First-principles data

When Ti<sub>2</sub>Pt<sub>3</sub> (Cmcm) (under uniaxial strain of +2.4% in the [001] direction) is calculated with MEAM (force field), the energy relative to the unstrained structure is 6.692 meV/atom and the uniaxial stress (tension positive) is 5.680 GPa.
When BaNiGe2 (Cmcm) is calculated with r²SCAN, the mean atomic volume is 21.8 Å^3/atom.